Cd₆S₂SeTe₃ (P3m1, trigonal), uniaxial strain ε = +2% along [0001] / SOGGA11-X / calculated direct gap Eg,dir 2.418 eV
CoFeGaV (F-43m, cubic) / v2-sregTM / calculated band-gap energy 0.00 eV
GeO₆Sn₃Zn₂ (Cm, monoclinic) / GGA-PBEsol / directional harmonic mean hole mass ⟨1/mh*⟩⁻¹ 1.793 m0
Ir₇Ni (Fm-3m, cubic), uniaxial [110] strain of +3%, laterally clamped / GGA-PBEsol / calculated band-gap energy 0.00 eV
CuAu-ordered AsGa₂P, -1% (001) biaxial strain / LDA / volume per atom 20.9 Å³ per atom
Al₄GaSiY₂ (Amm2, orthorhombic), +1.5% equibiaxial strain in (001), other strain components zero / r²SCAN / mean nearest-neighbour (NN) spacing 2.759 Å / shortest center-to-vertex distance in the Al coordination polyhedron 2.600 Å / longest Al bond length in the first coordination shell 3.491 Å
CTlY₃ (Pm-3m, cubic), keeping the Sc₃TlC lattice / GGA-PBEsol / bulk elastic modulus 183 GPa
PuGa2 (P6/mmm), +2.25% biaxial strain in the (11-20) plane / SevenNet-l3i5 (machine-learned potential) / volume per atom 21.2 Å³ per atom
Ge₂I₆Sr (C2/m, monoclinic), +2% equibiaxial strain in (001), other strain components zero / HSE / calculated direct gap Eg,dir 3.097 eV
CuGaSiTe₄ (I-4, tetragonal) / GGA-PBEsol / electron effective mass m* 0.39 m0
Co₃Ga₂Ni₃ (Pmmm, orthorhombic), +3.6% (001) biaxial strain / CHGNet 0.3.0 (machine-learned potential) / ΔE vs. the undeformed cell 6.087 meV per atom / mean biaxial stress (tension positive) 2.350 GPa
Zr3Co3Zn2Hg (Amm2), -4.5% biaxial strain in the (001) plane / HISS / total magnetic moment per atom 0.37 μB/atom
C₂₀H₈S₂ (P2₁/c, monoclinic), at 3 GPa / LDA / electron effective mass m* 3.16 m0
LaYRe2CSi2 (Cm), on the lattice of LaYFe2CSi2 / HSE / electronic DOS in a window of about ±0.2 eV centered on the Fermi energy 0.399 states/eV per atom
CsI₃Ti (P6₃/mmc, hexagonal), +2% equibiaxial strain in (10-10), other strain components zero / r²SCAN (remark: doubtful: the run may have ended in a false, metastable or unconverged electronic or spin state) / electronic DOS in a window of about ±0.2 eV centered on the Fermi energy 0.852 states/eV per atom
TiAl7 (Fm-3m) / PET-OMat-S (machine-learned potential) / bulk elastic modulus 92 GPa